DFT results

RaSrCaFeS$_6$ (F$\bar{4}$3m, No. 216) (spin polarization neglected) was studied in PBEsol, where its N(E) within ~0.4 eV of E$_F$ equals 1.159 states/eV per atom and its energy relative to the ferromagnetically initialized state equals 551.9 meV per Fe atom.

Within PBEsol, YNiS$_3$ (Pnma, No. 62) (-3% biaxial strain parallel to (001), zero out-of-plane strain) is found to have a N(E) within ~0.4 eV of E$_F$ of 0.456 states/eV per atom, a strain energy per atom of 25.86 meV atom⁻¹ and an average in-plane stress (σ$_{xx}$ + σ$_{yy}$)/2 (tensile > 0) of -8.613 GPa.

Within r²SCAN+rVV10, FePb$_2$C$_6$As$_6$ (P$\bar{3}$1m, No. 162) is found to have a N(E) within ~0.4 eV of E$_F$ of 0.454 states/eV per atom.

Within PBEsol, Fe$_3$Ir$_3$Co$_8$ (Cmmm, No. 65) is found to have a N(E) within ~0.4 eV of E$_F$ of 1.300 states/eV per atom, a spin polarisation near the Fermi level of -19.61 % and a maximum atom-resolved spin moment of 2.550 μB.

AgBa$_2$Fe$_2$N$_3$ (Cc, No. 9) was studied in PBEsol, where its N(E) within ~0.4 eV of E$_F$ equals 0.466 states/eV per atom and its maximum atom-resolved spin moment equals 1.775 μB.

Within MS0, Fe$_2$Pt$_3$Al (Cmmm, No. 65) (spin polarization neglected) is found to have a N(E) within ~0.4 eV of E$_F$ of 0.929 states/eV per atom.

Within rev-vdW-DF2, V2Pt3S5Se5 (P3m1) is found to have a N(E) within ~0.4 eV of E$_F$ of 0.436 states/eV per atom, a spin polarisation near the Fermi level of 62.04 % and a maximum atom-resolved spin moment of 1.283 μB.

V3WSi2C6 (P3m1) was studied in r2SCAN, where its N(E) within ~0.4 eV of E$_F$ equals 0.473 states/eV per atom.

Within PBEsol, Ni2Cu4SnBi7 (Pm) is found to have a N(E) within ~0.4 eV of E$_F$ of 0.440 states/eV per atom.

SrCd$_2$YTe$_4$ (Imma, No. 74) (Imma ordering, 62% unlike pairs) was studied in LDA, where its N(E) within ~0.4 eV of E$_F$ equals 0.421 states/eV per atom.

Y$_3$Pd$_4$As$_4$ (Immm, No. 71) (constrained to the Y$_3$Co$_4$As$_4$ lattice) was studied in vdW-DF3-opt2, where its N(E) within ~0.4 eV of E$_F$ equals 0.383 states/eV per atom.

IrPdNi4Ge4Si2 (I4mm, no. 107) was studied in PBEsol, where its N(E) within ~0.4 eV of E$_F$ equals 0.481 states/eV per atom.

Within PBEsol, La2Ni2O5 (C2/c) (at 6 GPa) is found to have a N(E) within ~0.4 eV of E$_F$ of 0.266 states/eV per atom, a spin polarisation near the Fermi level of -30.19 % and a maximum atom-resolved spin moment of 0.871 μB.

Mo$_3$AsP$_2$ (R32, No. 155) (R32 ordering, 58% unlike pairs) was studied in mTASK, where its N(E) within ~0.4 eV of E$_F$ equals 0.365 states/eV per atom.

Ni3Pd3Sn2 (P21/m) (+4.5% shear strain between [001] and [010]) was studied in SG4, where its N(E) within ~0.4 eV of E$_F$ equals 0.698 states/eV per atom, its strain energy per atom equals 5.819 meV atom⁻¹ and its shear stress component equals 2.844 GPa.

Y$_2$C$_3$ (I$\bar{4}$3d, No. 220) (under an applied pressure of 16 GPa) was studied in PBEsol+SOC, where its N(E) within ~0.4 eV of E$_F$ equals 0.347 states/eV per atom.

Ti$_2$VSn (P4$_2$/mmc, No. 131) was studied in r²SCAN+rVV10, where its N(E) within ~0.4 eV of E$_F$ equals 0.953 states/eV per atom and its maximum atom-resolved spin moment equals 2.008 μB.

Within vdW-DF-cx, NbSn$_3$S$_2$Se$_6$ (P3m1, No. 156) is found to have a N(E) within ~0.4 eV of E$_F$ of 0.238 states/eV per atom.

Within OFR2, TiHf$_2$VO$_8$ (C222, No. 21) (+2% biaxial strain parallel to (100), zero out-of-plane strain) is found to have a N(E) within ~0.4 eV of E$_F$ of 0.176 states/eV per atom, a spin polarisation near the Fermi level of 97.08 % and a maximum atom-resolved spin moment of 0.957 μB.

Nb3Ru5Ni4 (Pmmm) (-3% biaxial strain in the (100) plane) was studied in HSE06, where its N(E) within ~0.4 eV of E$_F$ equals 0.509 states/eV per atom, its strain energy per atom equals 33.65 meV atom⁻¹ and its average in-plane stress (σ$_{xx}$ + σ$_{yy}$)/2 (tensile > 0) equals -14.46 GPa.

W$_5$TiN$_6$ (P3m1, No. 156) was studied in HSE06, where its N(E) within ~0.4 eV of E$_F$ equals 0.433 states/eV per atom.

Ni$_8$SbP$_2$ (C2/m, No. 12) was studied in HSE06, where its N(E) within ~0.4 eV of E$_F$ equals 0.318 states/eV per atom.

Co2AlSn (P4/mmm) (P4/mmm order with 33% unlike pairs) was studied in r2SCAN, where its N(E) within ~0.4 eV of E$_F$ equals 0.317 states/eV per atom, its spin polarisation near the Fermi level equals 19.78 % and its maximum atom-resolved spin moment equals 0.833 μB.

CoAg$_2$Al$_2$ (R3m, No. 160) (magnetic moments reversed on every other (0001) plane) was studied in PBEsol, where its N(E) within ~0.4 eV of E$_F$ equals 0.625 states/eV per atom, its maximum atom-resolved spin moment equals 0.962 μB and its energy difference ΔE relative to the calculation started from ferromagnetic (FM) order equals -3.69 meV per Co atom.

Within PBEsol, Ti$_3$Co$_3$RuAl (C222$_1$, No. 20) (applied [100]–[010] shear of +4.5%) is found to have a N(E) within ~0.4 eV of E$_F$ of 0.792 states/eV per atom, a spin polarisation near the Fermi level of 19.48 %, a maximum atom-resolved spin moment of 0.689 μB, a strain energy per atom of 7.644 meV atom⁻¹ and a shear stress component of 4.235 GPa.

Within r2SCAN, Zr$_3$W$_3$C$_5$ (Cm, No. 8) (+2% biaxial strain parallel to (001), zero out-of-plane strain) is found to have a N(E) within ~0.4 eV of E$_F$ of 0.377 states/eV per atom, a strain energy per atom of 15.56 meV atom⁻¹ and an average in-plane stress (σ$_{xx}$ + σ$_{yy}$)/2 (tensile > 0) of 9.623 GPa.

TaMo3O8 (R-3) (on the lattice of TaRu3O8) was studied in r2SCAN, where its N(E) within ~0.4 eV of E$_F$ equals 0.228 states/eV per atom and its spin polarisation near the Fermi level equals 93.08 %.

Y$_3$Cu$_2$Pd$_2$Ga$_4$ (Cm, No. 8) was studied in MS0, where its N(E) within ~0.4 eV of E$_F$ equals 0.567 states/eV per atom.

Co3AsO8 (R-3m) was studied in PBEsol, where its N(E) within ~0.4 eV of E$_F$ equals 0.694 states/eV per atom, its spin polarisation near the Fermi level equals -60.89 % and its maximum atom-resolved spin moment equals 0.497 μB.

NbMoSeTe$_3$ (P$\bar{6}$m2, No. 187) was studied in BEEF-vdW, where its N(E) within ~0.4 eV of E$_F$ equals 0.621 states/eV per atom.

Within vdW-DF2, Cu2CdGeS2Te2 (Ama2) (+2.4% biaxial strain in the (100) plane, other dimensions held) is found to have a N(E) within ~0.4 eV of E$_F$ of 0.201 states/eV per atom.

Within PBEsol, Ir$_7$Ge$_3$Si (P$\bar{6}$m2, No. 187) (constrained to the Pt$_7$Ge$_3$Si lattice) (remark: doubtful: it relaxed to a cell whose proportions differ from the given one's by over 8%) is found to have a N(E) within ~0.4 eV of E$_F$ of 0.743 states/eV per atom.